Calculated properties

## Hf2Ni2Al (space group P4/mbm)
r2SCAN results
NN Ni–Ni separation: 2.50 Å
Hf–Ni nearest-neighbor distance: 2.57 Å
Ni–Al nearest-neighbor distance: 2.74 Å

## SrMgAu (space group Pnma, orthorhombic)
r2SCAN results
Mg–Au nearest-neighbor distance: 2.83 Å
Sr–Au nearest-neighbor distance: 3.25 Å

## Mg5AuIn4 (space group P4/mmm)
r2SCAN results
Mg–Au nearest-neighbor distance: 2.81 Å
Mg–In nearest-neighbor distance: 3.15 Å

## LaNiSi2 (space group R-3m, rhombohedral)
r2SCAN results
Ni–Si nearest-neighbor distance: 2.35 Å
La–Si nearest-neighbor distance: 3.09 Å